[r2SCAN on HSE06 geometries] 4H-SiC (space group P6₃mc), iridium in an interstitial position (Irᵢ), 4H polytype, charge 0, spin 1/2, about C1 symmetry, nucleus: C with 3 Si at 1.77 to 2.08 Å and 1 Ir at 1.93 Å, with the most spin (remark: in a test radical the isotropic part was over 25% off the all-electron value): ¹³C Fermi contact term a = 72.9 MHz, b(¹³C) (where A∥ = a + 2b) = 34.8 MHz
[r2SCAN on HSE06 geometries] diamond (C), yttrium on a lattice site (Y_C), charge +2, spin 3/2, about C3v symmetry, nucleus: C with 3 C at 1.48 to 1.51 Å and 1 Y at 2.00 Å, with the most spin, mean of 3 alike (remark: the ground state is unsure; in a test radical the isotropic part was over 25% off the all-electron value): ¹³C Fermi contact term a = 53.0 MHz, b(¹³C) (where A∥ = a + 2b) = 23.3 MHz